DFT results

[r²SCAN+rVV10 and r²SCAN] SnHgK2Se4 (I-42m) (remark: signs depend on the cell's orientation): d14 = 11.6 pC/N, d36 = 5.1 pC/N
[r2SCAN meta-GGA] Al17O21N3 (P1) (remark: signs depend on the cell's orientation): d21 = 0.3 pC/N, d22 = -0.6 pC/N, d23 = 0.3 pC/N, d24 = 0.1 pC/N, d25 = 0.0 pC/N, d26 = 0.1 pC/N
[r2SCAN meta-GGA] Ge2B2O5 (P1) (remark: signs depend on the cell's orientation): d11 = 0.3 pC/N, d12 = 0.6 pC/N, d13 = -2.9 pC/N, d14 = -4.0 pC/N, d15 = -4.5 pC/N, d16 = 7.3 pC/N
[r2SCAN meta-GGA] Ge7Si25 (P1) (remark: signs depend on the cell's orientation): d31 = 0.0 pC/N, d32 = 0.0 pC/N, d33 = 0.0 pC/N, d34 = 0.0 pC/N, d35 = 0.1 pC/N, d36 = 0.0 pC/N
[r²SCAN+rVV10 and r²SCAN] ordered CdTe0.75Se0.25 (Pmm2) (remark: signs depend on the cell's orientation): d15 = 6.0 pC/N, d24 = -6.0 pC/N, d31 = 2.9 pC/N, d32 = -2.6 pC/N, d33 = -0.3 pC/N
[r2SCAN meta-GGA] Zn2NF (I-42d) (remark: signs depend on the cell's orientation): d14 = 2.0 pC/N, d36 = 3.5 pC/N
[r²SCAN+U and HSE06] W2MgO6 (Pmn21) (remark: signs depend on the cell's orientation): d15 = -8.2 pC/N, d24 = -15.8 pC/N, d31 = 1.7 pC/N, d32 = -21.6 pC/N, d33 = 11.3 pC/N
[r2SCAN meta-GGA] Ag2SiP2 (I-42d) (remark: signs depend on the cell's orientation): d14 = -1.5 pC/N, d36 = -10.0 pC/N